Simulation summary

formula  space group  theory  result
Cs2La2HfS6  C2/m  r2SCAN+rVV10  density-of-states mass of conduction electrons 0.92 mₑ; CB effective density of states at 300 K 2.2e+19 per cm³; energy distance from the lowest conduction band to the next 0.25 eV; valence-band hole effective mass 2.3 mₑ; density of states effective mass of holes 4.6 mₑ; effective density of states in the valence band at 300 K 2.5e+20 per cm³
Sr2FeO3I  P4/nmm  r2SCAN+U+rVV10  calculated VBM–CBM gap 2.58 eV